Mg(BF4)(HF2) (Cmme); r2SCAN+rVV10; volume 12 Å3/atom